First-principles data

- Ni5Pd (001) surface in P2/m, 18.3 Å slab: DFT (r2SCAN) net magnetization 0.68 Bohr magnetons per atom
- 3R graphite (carbon), substitutional fluorine, 1-in-32 replacement: DFT (LDA) (remark: doubtful: the moment doesn't fit the electron count, so bands are partly filled on this k-mesh) theoretical widest gap in the density of states around EF 0.357 eV, theoretical E_LUMO − E_HOMO 0.000 eV [observed: undoped C (diamond, Fd-3m): band gap 5.47 eV (300 K)]
- Al9BaNi2 in P6/mmm: PET-OMat-S (machine-learned potential) average volume per atom 18.1 Å^3/atom
- AsMnPd in P31m, neutral palladium antisite on the arsenic site (next to 6 Mn and 3 Pd), 27-atom supercell, elemental reference states: DFT-PBE formation enthalpy 0.43 eV